DFT results

Sr₂N (R3̄m) / r2SCAN+rVV10 / D(EF): 0.29 per eV per atom